crystal & case & method & remark & result \\
\hline
SiGe (F-43m) with a substitutional indium concentration of 1.5×10²¹ cm⁻³ (6.25% of the germanium sublattice) & ordered alloy, neutral dopants in a periodic supercell, undoped r2SCAN lattice parameters, without SOC & LAK on r2SCAN geometries & not checked against measurements & doping-induced valence band edge shift (aligned at the host cores) 0.274 eV; Bloch spectral weight of the VB edge 87 %; atom-projected weight of In at the valence band edge E$_{V}$ 8.8 %; doping-induced conduction band edge shift (aligned at the host cores) 0.113 eV; spectral weight retained by the conduction band edge 97 %; indium character of the conduction band edge 2.8 % \\
InGaZnO$_{4}$:Y (R3m, 25% substitution on the In site, [Y] = 3.1×10²¹ cm⁻³) & crystal with separate Ga and Zn layers, neutral dopants in a periodic supercell, undoped r2SCAN lattice parameters, without SOC & r2SCAN meta-GGA & not checked against measurements & doping-induced valence band edge shift (aligned at the host cores) -0.023 eV; Bloch spectral weight of the VB edge 99 %; atom-projected weight of Y at the valence band edge E$_{V}$ 0.2 %; doping-induced conduction band edge shift (aligned at the host cores) 0.296 eV; spectral weight retained by the conduction band edge 90 %; yttrium character of the conduction band edge 1.8 % \\
InGaZnO4 (R3m) with Nb on 11.1% of the In sites (1.4×10²¹ cm⁻³) & crystal with Ga and Zn in separate layers, periodic array of neutral dopants, at the undoped r2SCAN lattice, site symmetry m, no spin-orbit coupling & LAK on r2SCAN geometries & not checked against measurements; another form is close in energy, and other methods may prefer it & doping-induced valence band edge shift (aligned at the host cores) 0.025 eV; Bloch spectral weight of the VB edge 99 %; atom-projected weight of Nb at the valence band edge E$_{V}$ 0.1 %; VBM exchange splitting ΔE$_{ex}$ (minority − majority) 0.001 eV; doping-induced conduction band edge shift (aligned at the host cores) 0.044 eV; spectral weight retained by the conduction band edge 82 % \\
SiC (polytype 3C, space group F-43m, dopant In, C-site dopant occupancy 3.12%, concentration 1.5×10²¹ cm⁻³) & regularly spaced neutral dopants, constrained to the pristine r2SCAN cell, no SO coupling & HSE06 on r2SCAN geometries & not checked against measurements & doping-induced valence band edge shift (aligned at the host cores) -0.285 eV; Bloch spectral weight of the VB edge 80 %; atom-projected weight of In at the valence band edge E$_{V}$ 1.6 %; VBM exchange splitting ΔE$_{ex}$ (minority − majority) 0.027 eV; doping-induced conduction band edge shift (aligned at the host cores) 0.040 eV; spectral weight retained by the conduction band edge 93 % \\
tellurium-doped 3C-SiC (F-43m) with [Te_C] = 4.5×10²⁰ cm⁻³ (0.926% of that sublattice) & regularly spaced neutral dopants, constrained to the pristine r2SCAN cell, no SO coupling & r2SCAN meta-GGA & not checked against measurements & doping-induced valence band edge shift (aligned at the host cores) -0.001 eV; Bloch spectral weight of the VB edge 97 %; atom-projected weight of Te at the valence band edge E$_{V}$ 2.4 %; doping-induced conduction band edge shift (aligned at the host cores) -0.091 eV; spectral weight retained by the conduction band edge 98 %; tellurium character of the conduction band edge 1.8 % \\
SnO$_{2}$ (space group P42/mnm) with 1.56% of the O atoms replaced by Cl (8.6×10²⁰ cm⁻³) & host at its undoped r2SCAN lattice constants, regularly spaced neutral dopants with local mm2 symmetry, without spin-orbit effects & r2SCAN meta-GGA & not checked against measurements; another form is close in energy, and other methods may prefer it & doping-induced valence band edge shift (aligned at the host cores) -0.020 eV; Bloch spectral weight of the VB edge 96 %; atom-projected weight of Cl at the valence band edge E$_{V}$ 0.6 %; doping-induced conduction band edge shift (aligned at the host cores) -0.020 eV; spectral weight retained by the conduction band edge 99 %; chlorine character of the conduction band edge 0.8 % \\
InP (F-43m) with a substitutional silicon concentration of 1.2×10²¹ cm⁻³ (6.25% of the phosphorus sublattice) & ordered neutral dopants, r2SCAN+rVV10 lattice parameters of the pristine host, spin-orbit coupling neglected & r2SCAN meta-GGA & not checked against measurements & doping-induced valence band edge shift (aligned at the host cores) 0.232 eV; Bloch spectral weight of the VB edge 88 %; atom-projected weight of Si at the valence band edge E$_{V}$ 8.3 %; doping-induced conduction band edge shift (aligned at the host cores) 0.169 eV; spectral weight retained by the conduction band edge 96 %; silicon character of the conduction band edge 1.9 % \\
Ge-site-doped SiGe (F-43m) with 7.3×10²⁰ Al atoms per cm³ (3.12% of that sublattice) & ordered alloy, neutral dopants in a periodic supercell, undoped r2SCAN lattice parameters, without SOC & r2SCAN meta-GGA & not checked against measurements & doping-induced valence band edge shift (aligned at the host cores) 0.096 eV; Bloch spectral weight of the VB edge 97 %; atom-projected weight of Al at the valence band edge E$_{V}$ 2.1 %; doping-induced conduction band edge shift (aligned at the host cores) 0.048 eV; spectral weight retained by the conduction band edge 99 %; aluminum character of the conduction band edge 0.7 % \\
Si-site-doped SiGe (F-43m) with 7.3×10²⁰ Pb atoms per cm³ (3.12% of that sublattice) & ordered alloy, neutral dopants in a periodic supercell, undoped r2SCAN lattice parameters, without SOC & TASK on r2SCAN geometries & not checked against measurements & doping-induced valence band edge shift (aligned at the host cores) 0.063 eV; Bloch spectral weight of the VB edge 96 %; atom-projected weight of Pb at the valence band edge E$_{V}$ 3.8 %; doping-induced conduction band edge shift (aligned at the host cores) -0.015 eV; spectral weight retained by the conduction band edge 88 %; lead character of the conduction band edge 2.0 % \\
In2O3 (Ia-3) with Tl on 3.12% of the In sites (9.5×10²⁰ cm⁻³) & periodic array of neutral dopants, site beside 6 O, at the undoped r2SCAN lattice, site symmetry 2, no spin-orbit coupling & TASK on r2SCAN geometries & not checked against measurements; another form is close in energy, and other methods may prefer it & doping-induced valence band edge shift (aligned at the host cores) 0.006 eV; Bloch spectral weight of the VB edge 99 %; atom-projected weight of Tl at the valence band edge E$_{V}$ 1.2 %; doping-induced conduction band edge shift (aligned at the host cores) -0.126 eV; spectral weight retained by the conduction band edge 97 %; thallium character of the conduction band edge 7.1 % \\
3C-SiC (F-43m) with Te on 1.56% of the C sites (7.6×10²⁰ cm⁻³) & periodic array of neutral dopants, at the undoped r2SCAN lattice, no spin-orbit coupling & LAK on r2SCAN geometries & not checked against measurements & doping-induced valence band edge shift (aligned at the host cores) 0.032 eV; Bloch spectral weight of the VB edge 91 %; atom-projected weight of Te at the valence band edge E$_{V}$ 7.3 %; doping-induced conduction band edge shift (aligned at the host cores) -0.186 eV; spectral weight retained by the conduction band edge 97 %; tellurium character of the conduction band edge 2.6 % \\
In2O3 (Ia-3) with Sn on 3.12% of the In sites (9.5×10²⁰ cm⁻³) & periodic array of neutral dopants, site beside 6 O, at the undoped r2SCAN lattice, site symmetry -3, no spin-orbit coupling & LAK on r2SCAN geometries & not checked against measurements; another form is close in energy, and other methods may prefer it & doping-induced valence band edge shift (aligned at the host cores) -0.040 eV; Bloch spectral weight of the VB edge 96 %; atom-projected weight of Sn at the valence band edge E$_{V}$ 0.1 %; doping-induced conduction band edge shift (aligned at the host cores) -0.082 eV; spectral weight retained by the conduction band edge 99 %; tin character of the conduction band edge 2.5 % \\
ZnO (P63mc) with Zr on 2.08% of the Zn sites (8.8×10²⁰ cm⁻³) & periodic array of neutral dopants, at the undoped r2SCAN lattice, no spin-orbit coupling & LAK on r2SCAN geometries & not checked against measurements & doping-induced valence band edge shift (aligned at the host cores) -0.010 eV; Bloch spectral weight of the VB edge 86 %; atom-projected weight of Zr at the valence band edge E$_{V}$ 0.1 %; doping-induced conduction band edge shift (aligned at the host cores) -0.016 eV; spectral weight retained by the conduction band edge 98 %; zirconium character of the conduction band edge 0.8 % \\
SiGe (F-43m) with Tl on 6.25% of the Ge sites (1.5×10²¹ cm⁻³) & ordered alloy, periodic array of neutral dopants, at the undoped r2SCAN lattice, no spin-orbit coupling & LAK on r2SCAN geometries & not checked against measurements & doping-induced valence band edge shift (aligned at the host cores) 0.334 eV; Bloch spectral weight of the VB edge 83 %; atom-projected weight of Tl at the valence band edge E$_{V}$ 10 %; doping-induced conduction band edge shift (aligned at the host cores) 0.113 eV; spectral weight retained by the conduction band edge 96 %; thallium character of the conduction band edge 3.1 % \\
In-site-doped InAs (F-43m) with 5.6×10²⁰ Mg atoms per cm³ (3.12% of that sublattice) & ordered neutral dopants, r2SCAN+rVV10 lattice parameters of the pristine host, spin-orbit coupling neglected & r2SCAN meta-GGA & not checked against measurements & doping-induced valence band edge shift (aligned at the host cores) 0.026 eV; Bloch spectral weight of the VB edge 99 %; atom-projected weight of Mg at the valence band edge E$_{V}$ 0.2 %; doping-induced conduction band edge shift (aligned at the host cores) 0.101 eV; spectral weight retained by the conduction band edge 97 %; magnesium character of the conduction band edge 0.4 % \\
bulk GaN (P63mc) in which selenium occupies 6.25% of the nitrogen positions (impurity density 2.7×10²¹ cm⁻³) & regularly spaced neutral dopants, constrained to the pristine r2SCAN cell, no SO coupling & r2SCAN meta-GGA & not checked against measurements; its carriers are neither clearly free nor bound & doping-induced valence band edge shift (aligned at the host cores) 0.249 eV; Bloch spectral weight of the VB edge 59 %; atom-projected weight of Se at the valence band edge E$_{V}$ 25 % \\
4H-SiC (P63mc) with Te on 0.781% of the Si sites (3.8×10²⁰ cm⁻³) & periodic array of neutral dopants, site beside 4 C (hexagonal), at the undoped r2SCAN lattice, site symmetry 3m, no spin-orbit coupling & TASK on r2SCAN geometries & not checked against measurements; another form is close in energy, and other methods may prefer it & doping-induced valence band edge shift (aligned at the host cores) -0.014 eV; Bloch spectral weight of the VB edge 99 %; atom-projected weight of Te at the valence band edge E$_{V}$ 0.2 %; doping-induced conduction band edge shift (aligned at the host cores) 0.001 eV; spectral weight retained by the conduction band edge 92 %; tellurium character of the conduction band edge 1.8 % \\
bulk GaN (P63mc) in which germanium occupies 2.78% of the gallium positions (impurity density 1.2×10²¹ cm⁻³) & regularly spaced neutral dopants, constrained to the pristine r2SCAN cell, no SO coupling & r2SCAN meta-GGA & not checked against measurements & doping-induced valence band edge shift (aligned at the host cores) -0.045 eV; Bloch spectral weight of the VB edge 96 %; atom-projected weight of Ge at the valence band edge E$_{V}$ 0.2 %; doping-induced conduction band edge shift (aligned at the host cores) -0.114 eV; spectral weight retained by the conduction band edge 99 %; germanium character of the conduction band edge 2.3 % \\
4H polytype of SiC (P6₃mc) with germanium substituted for 6.25% of its silicon atoms (3.0×10²¹ dopants per cm³) & periodically repeated neutral dopants, h site coordinated by 4 C, r2SCAN lattice constants of the pristine host, site symmetry 3m, no SOC & LAK on r2SCAN geometries & not checked against measurements; another form is close in energy, and other methods may prefer it & doping-induced valence band edge shift (aligned at the host cores) 0.035 eV; Bloch spectral weight of the VB edge 97 %; atom-projected weight of Ge at the valence band edge E$_{V}$ 3.5 %; doping-induced conduction band edge shift (aligned at the host cores) 0.065 eV; spectral weight retained by the conduction band edge 98 %; germanium character of the conduction band edge 2.7 % \\
Si$_{3}$Ge in the P-4m2 structure with 2.08% substitution of Ge by Ga (2.5×10²⁰ cm⁻³) & ordered alloy, neutral dopants in a periodic supercell, undoped r2SCAN lattice parameters, without SOC & LAK on r2SCAN geometries & not checked against measurements & doping-induced valence band edge shift (aligned at the host cores) 0.063 eV; Bloch spectral weight of the VB edge 92 %; atom-projected weight of Ga at the valence band edge E$_{V}$ 3.0 %; doping-induced conduction band edge shift (aligned at the host cores) 0.023 eV; spectral weight retained by the conduction band edge 99 %; gallium character of the conduction band edge 0.5 % \\
2H-phase MoS$_{2}$ (P63/mmc) with 12.5% substitution of Nb for Mo (dopant density 2.3×10²¹ cm⁻³) & bulk layered structure, periodically repeated neutral impurities, r2SCAN+rVV10 lattice of the pure host, spin-orbit coupling not included & LAK on r2SCAN+rVV10 geometries & not checked against measurements & doping-induced valence band edge shift (aligned at the host cores) 0.241 eV; Bloch spectral weight of the VB edge 91 %; atom-projected weight of Nb at the valence band edge E$_{V}$ 9.5 %; doping-induced conduction band edge shift (aligned at the host cores) 0.101 eV; spectral weight retained by the conduction band edge 91 %; niobium character of the conduction band edge 1.5 % \\
Si3Ge (P-4m2) with As on 3.12% of the Ge sites (3.8×10²⁰ cm⁻³) & ordered alloy, periodic array of neutral dopants, at the undoped r2SCAN lattice, no spin-orbit coupling & TASK on r2SCAN geometries & not checked against measurements & doping-induced valence band edge shift (aligned at the host cores) -0.029 eV; Bloch spectral weight of the VB edge 99 %; atom-projected weight of As at the valence band edge E$_{V}$ 0.6 %; doping-induced conduction band edge shift (aligned at the host cores) -0.106 eV; spectral weight retained by the conduction band edge 92 %; arsenic character of the conduction band edge 5.1 % \\
P6_3mc ZnO with a substitutional F_O concentration of 8.8×10²⁰ cm⁻³ (2.08% of O sites) & regularly spaced neutral dopants, constrained to the pristine r2SCAN cell, no SO coupling & HSE06 on r2SCAN geometries & not checked against measurements & doping-induced valence band edge shift (aligned at the host cores) -0.024 eV; Bloch spectral weight of the VB edge 95 %; atom-projected weight of F at the valence band edge E$_{V}$ 0.1 %; doping-induced conduction band edge shift (aligned at the host cores) -0.148 eV; spectral weight retained by the conduction band edge 99 %; fluorine character of the conduction band edge 0.5 % \\
SnO2 (P42/mnm) with Ti on 4.17% of the Sn sites (1.1×10²¹ cm⁻³) & periodic array of neutral dopants, at the undoped r2SCAN lattice, no spin-orbit coupling & r2SCAN meta-GGA & not checked against measurements & doping-induced valence band edge shift (aligned at the host cores) 0.035 eV; Bloch spectral weight of the VB edge 99 %; atom-projected weight of Ti at the valence band edge E$_{V}$ 0.0 %; doping-induced conduction band edge shift (aligned at the host cores) 0.146 eV; spectral weight retained by the conduction band edge 95 %; titanium character of the conduction band edge 0.8 % \\
bulk ZnO (P63mc) in which calcium occupies 2.78% of the zinc positions (impurity density 1.2×10²¹ cm⁻³) & regularly spaced neutral dopants, constrained to the pristine r2SCAN cell, no SO coupling & TASK on r2SCAN geometries & not checked against measurements & doping-induced valence band edge shift (aligned at the host cores) -0.003 eV; Bloch spectral weight of the VB edge 96 %; atom-projected weight of Ca at the valence band edge E$_{V}$ 0.2 %; doping-induced conduction band edge shift (aligned at the host cores) 0.089 eV; spectral weight retained by the conduction band edge 96 %; calcium character of the conduction band edge 0.4 % \\
Ge-site-doped SiGe (F-43m) with 2.2×10²⁰ Al atoms per cm³ (0.926% of that sublattice) & ordered alloy, neutral dopants in a periodic supercell, undoped r2SCAN lattice parameters, without SOC & r2SCAN meta-GGA & not checked against measurements & doping-induced valence band edge shift (aligned at the host cores) 0.036 eV; Bloch spectral weight of the VB edge 98 %; atom-projected weight of Al at the valence band edge E$_{V}$ 0.8 %; doping-induced conduction band edge shift (aligned at the host cores) 0.015 eV; spectral weight retained by the conduction band edge 99 %; aluminum character of the conduction band edge 0.2 % \\
SiGe (F-43m) with Al on 1.56% of the Si sites (3.7×10²⁰ cm⁻³) & ordered alloy, periodic array of neutral dopants, at the undoped r2SCAN lattice, no spin-orbit coupling & LAK on r2SCAN geometries & not checked against measurements & doping-induced valence band edge shift (aligned at the host cores) 0.069 eV; Bloch spectral weight of the VB edge 95 %; atom-projected weight of Al at the valence band edge E$_{V}$ 1.6 %; doping-induced conduction band edge shift (aligned at the host cores) 0.027 eV; spectral weight retained by the conduction band edge 99 %; aluminum character of the conduction band edge 0.3 % \\
InP (F-43m) with a substitutional silicon concentration of 1.2×10²¹ cm⁻³ (6.25% of the indium sublattice) & ordered neutral dopants, r2SCAN+rVV10 lattice parameters of the pristine host, spin-orbit coupling neglected & r2SCAN meta-GGA & not checked against measurements & doping-induced valence band edge shift (aligned at the host cores) -0.118 eV; Bloch spectral weight of the VB edge 93 %; atom-projected weight of Si at the valence band edge E$_{V}$ 0.6 %; doping-induced conduction band edge shift (aligned at the host cores) -0.205 eV; spectral weight retained by the conduction band edge 94 %; silicon character of the conduction band edge 3.6 % \\
4H polytype of SiC (P6₃mc) with indium substituted for 6.25% of its carbon atoms (3.0×10²¹ dopants per cm³) & periodically repeated neutral dopants, h site coordinated by 4 Si, r2SCAN lattice constants of the pristine host, site symmetry 3m, no SOC & r2SCAN meta-GGA & not checked against measurements; another form is close in energy, and other methods may prefer it & doping-induced valence band edge shift (aligned at the host cores) -0.303 eV; Bloch spectral weight of the VB edge 71 %; atom-projected weight of In at the valence band edge E$_{V}$ 0.4 % \\
2H-phase MoSe$_{2}$ (P63/mmc) with 12.5% substitution of Nb for Mo (dopant density 2.0×10²¹ cm⁻³) & bulk layered structure, periodically repeated neutral impurities, r2SCAN+rVV10 lattice of the pure host, spin-orbit coupling not included & r2SCAN on r2SCAN+rVV10 geometries & not checked against measurements & doping-induced valence band edge shift (aligned at the host cores) 0.178 eV; Bloch spectral weight of the VB edge 93 %; atom-projected weight of Nb at the valence band edge E$_{V}$ 9.6 %; doping-induced conduction band edge shift (aligned at the host cores) 0.094 eV; spectral weight retained by the conduction band edge 94 %; niobium character of the conduction band edge 2.2 % \\
InAs (F-43m) with Se on 3.12% of the As sites (5.6×10²⁰ cm⁻³) & periodic array of neutral dopants, at the undoped r2SCAN+rVV10 lattice, no spin-orbit coupling & TASK on r2SCAN geometries & not checked against measurements & doping-induced valence band edge shift (aligned at the host cores) -0.069 eV; Bloch spectral weight of the VB edge 98 %; atom-projected weight of Se at the valence band edge E$_{V}$ 1.4 %; doping-induced conduction band edge shift (aligned at the host cores) -0.083 eV; spectral weight retained by the conduction band edge 99 %; selenium character of the conduction band edge 1.3 % \\
Fd-3m Ge_(1−x)B_x with x = 0.463% (2.0×10²⁰ substitutional B atoms per cm³) & periodically repeated neutral dopants, lattice constants fixed at the undoped r2SCAN values, no SOC, L-point conduction band edge & r2SCAN meta-GGA & not checked against measurements & doping-induced valence band edge shift (aligned at the host cores) 0.016 eV; Bloch spectral weight of the VB edge 100 %; atom-projected weight of B at the valence band edge E$_{V}$ 0.4 %; doping-induced conduction band edge shift (aligned at the host cores) 0.008 eV; spectral weight retained by the conduction band edge 100 %; boron character of the conduction band edge 0.3 % \\